Task: estimate the HSE06 at r2SCAN's lattice result for the $\mathrm{O_{C}}$ defect in cubic diamond (C) (Cs configuration, almost C2v, q = -2).
Answer: average distance between the defect O atom and 2 neighboring C atoms 1.357 Å